First-principles data

compound  space group  case  theory  near-Fermi-level density of states (DOS, window half-width ≈ 0.4 eV) [states/eV per atom]
Sc3SiS2  Immm  neutral H in an interstitial position (H_i), 30-atom host supercell  HSE06  0.261
Ba2AuSb  P4/mmm  Sr at the Ba position (Sr_Ba), substituted fraction x = 1/16  PBEsol  0.391
RhNiAuIn  F-43m  neutral Au vacancy, 32-atom cell  HSE06  0.320
SrTcO3  Imma  neutral O vacancy defect (Vac_O) (6-fold site), 30-atom host supercell  HSE12s  0.364